First-principles data

compound & symmetry & functional & result \\
\hline
RbCuO & I4/mmm, no. 139 & r²SCAN & density 4.19 g/cm³; energy above competing phases -56 meV/atom; cohesive energy 3.55 eV/atom \\
thallium nickelate & R3, no. 146 & r2SCAN+U+rVV10 & density 9.65 g/cm³ \\
NaBrF2 & C2/m, no. 12 & r²SCAN & density 3.40 g/cm³; energy above competing phases 27 meV/atom; cohesive energy 2.84 eV/atom \\
Mn2SnO6 & C2/m, no. 12 & r2SCAN+U & density 5.50 g/cm³ \\